When Sn5ZnO6 (P-3m1) is calculated with SevenNet-0 (machine-learned potential) (remark: without LO-TO splitting), the top zone-centre optical mode is 390 cm^-1.